LiNiCdIn in F-43m / PBE / heat of formation: -0.2 eV atom⁻¹
HfTaTiVSi8 in Cm / r²SCAN / density of states N(E) averaged over approximately EF ± 0.4 eV: 0.407 states/eV per atom
AlCu in R-3m, (11-20) surface, 5.6 Å film / PBE / avg. NN distance rNN: 2.499 Å / separation of the film's two opposite outermost atomic planes: 4.013 Å / shortest interatomic distance d_min: 2.468 Å
ordered Ga0.5Al1.5S3 in Cm / r²SCAN / computed electronic band gap: 2.2 eV